First-principles data

Compound	Symmetry	Theory	Density of states within about 0.2 eV of the Fermi level [states/eV per atom]	Shear modulus (Hill average) [GPa]	Young's modulus (Hill average) [GPa]	Elastic constant C11 [GPa]	Elastic constant C12 [GPa]	Elastic constant C13 [GPa]
K₂AgAuTe₂	P6̄m2	DFT (r2SCAN)	0.028	15.73	39.99	81.13	42.01	10.87